Sc5ZrZn6 (Cmmm) / r²SCAN / mean spins with what they induce (Zr): 1.36 μB
Fe2Ga9 (P21/c) / r²SCAN / mean Bader charge (Fe): -0.32 e / mean Bader charge (Ga): 0.07 e
ScO (R-3m) / r²SCAN / volume: 14 Å³/atom
Y2Ni3IrSi4 (P-4m2) / r²SCAN / permittivity at 633 nm (ε1): -0.65 / permittivity at 633 nm (ε2): 16
Ta3Mo2Ir (Cmmm) / r²SCAN / interband ε2 (3 eV): 18 / interband ε2 (5 eV): 15
Fe2Ga3 (P-3m1) / r²SCAN / interband ε2 (3 eV): 17 / interband ε2 (5 eV): 12
TcBr2 (C2/m) / HSE / calculated band gap: 2.1 eV
CsTl2NpCl8 (P-1) / r2SCAN+rVV10 / sizes of spin moments (with spin-orbit coupling, Np): 2.58 μB
MnF3 (P321) / r2SCAN+U / energy above hull: 19 meV/atom / density: 3.95 g/cm³ [experiment: MnF3 (triclinic, distorted rhombohedral, P-1): density 3.66 g/cm³ (powder, X-ray diffraction)]
Ac6NpO12 (R-3) / r2SCAN+U / calculated least direct gap: 2.67 eV / calculated band gap with spin-orbit coupling: 2.38 eV
Ba2Rh3PdSn4 (P-4m2) / r²SCAN / field gradient Vzz (Ba): 1.17 ×10²¹ V/m² / field gradient's asymmetry (Ba): 0.62 / quadrupole coupling size (Ba): 6.67 MHz / highest NQR line (Ba): 3.54 MHz / field gradient Vzz (Pd): 8.73 ×10²¹ V/m² / field gradient's asymmetry (Pd): 0.00
Ag2HgSnTe2S2 (Fmm2) / r2SCAN+rVV10 / reflectance (450 nm): 28 % / reflectance (550 nm): 29 % / reflectance (633 nm): 31 % / reflectance (650 nm): 31 %
Hf3B2Bi (P63/mmc) / r²SCAN / mean Bader charge (Hf): 1.65 e / mean Bader charge (B): -2.05 e / mean Bader charge (Bi): -0.86 e
Ag2MnO2(PO4) (C2/m) / HSE / electron mass in the lightest direction: 0.94 m_e / electron density of states mass: 3.3 m_e / effective density of conduction states at 300 K: 1.5e+20 per cm³ / hole mass: 3.3 m_e / hole mass in the lightest direction: 1.8 m_e / hole mass in the heaviest direction: 12 m_e
NpOS (P4/nmm) / r²SCAN / formation energy: -2.8 eV/atom
TiNbSnC (P63mc) / r²SCAN / electrons per atom (filled shells, Ti 3d): 2.9 / band centre from the Fermi level (filled shells, Ti 3d): -2.71 eV / electrons per atom (filled shells, Nb 4d): 4.2 / band centre from the Fermi level (filled shells, Nb 4d): -3.20 eV / electrons per atom (filled shells, Sn 5s): 1.4 / band centre from the Fermi level (filled shells, Sn 5s): -7.99 eV
CsBe2TiF8 (P-1) / HSE / calculated least direct gap: 3.44 eV
Y4GeBi2 (I-42d) / r2SCAN+rVV10 / bulk modulus: 66 GPa
CaAg4Au (F-43m) / r²SCAN / interband ε2 (0.5 eV): 38 / interband ε2 (0.75 eV): 43 / interband ε2 (1 eV): 42 / interband ε2 (1.25 eV): 28 / interband ε2 (1.5 eV): 19 / interband ε2 (2 eV): 9.0
RaYbSi4N7 (P63mc) / r2SCAN shifted to the HSE06 gap / onset of direct absorption at 1 per μm: 3.56 eV / calculated onset above band gap: 0.01 eV / onset of direct absorption at 10 per μm: 4.49 eV / direct absorption at 589 nm: 0.00 per μm / efficiency of an ideal solar cell 0.5 μm thick by direct absorption: 1.0 %
NiPtAl2 (P4/mmm) / r²SCAN / width of hyperbolic range: 0.00 eV / mean interband ε2 from 800 to 2500 nm: 14
C20H20Br4I2N4 (P-1) / r2SCAN+rVV10 / distance to the next valence band: 0.24 eV
C7H5F2NO (P21/c) / r2SCAN+rVV10 / quadrupole coupling size (N): 3.02 MHz / highest NQR line (N): 2.51 MHz
Sr2NbMoO6 (Fm-3m) / r2SCAN+U / mean Bader charge (Sr): 1.65 e / mean Bader charge (Nb): 2.81 e / mean Bader charge (Mo): 2.03 e / mean Bader charge (O): -1.36 e
NdNiB5O10 (P21/c) / r2SCAN+U / effective density of valence states at 300 K: 7e+20 per cm³ / distance to the next valence band of its spin: 0.00 eV / distance to the valence top of the other spin: 0.15 eV
C16H15NO3 (P-1) / r2SCAN+rVV10 shifted to the HSE06 gap / onset of direct absorption at 1 per μm: 3.29 eV / calculated onset above band gap: 0.00 eV / onset of direct absorption at 10 per μm: 3.31 eV / direct absorption at 589 nm: 0.00 per μm / efficiency of an ideal solar cell 0.5 μm thick by direct absorption: 1.2 %
Rb4TlCu3F12 (Im-3m) / r2SCAN+U / site moments (Tl): -0.18 μB / site moments (Cu): 0.77 μB
Ni3Ir (Pm-3m) / r²SCAN / states at the Fermi level: 1.36 per eV per atom
MgNiRh2B (P4/mmm) / r²SCAN / elastic constant (C11): 403 GPa / elastic constant (C12): 98.8 GPa / elastic constant (C13): 79.4 GPa / elastic constant (C33): 341 GPa / elastic constant (C44): 64.6 GPa / elastic constant (C66): 89.0 GPa
Cs2NiAuBr6 (I4/mmm) / r2SCAN+U+rVV10 / volume: 31 Å³/atom
Hf4CoAu (P4/mmm) / r²SCAN / electrons per atom (filled shells, Hf 5d): 3.1 / band centre from the Fermi level (filled shells, Hf 5d): -1.74 eV / electrons per atom (filled shells, Co 3d): 7.8 / band centre from the Fermi level (filled shells, Co 3d): -2.24 eV / electrons per atom (filled shells, Au 5d): 9.5 / band centre from the Fermi level (filled shells, Au 5d): -5.33 eV
Tl10Hg3Cl16 (I4/m) / r2SCAN+rVV10 / electrons per atom (filled shells, Tl 6s): 1.9 / band centre from the valence band top (filled shells, Tl 6s): -2.99 eV / electrons per atom (filled shells, Tl 6p): 0.8 / electrons per atom (filled shells, Hg 5d): 9.9 / band centre from the valence band top (filled shells, Hg 5d): -5.78 eV / electrons per atom (filled shells, Cl 3p): 5.5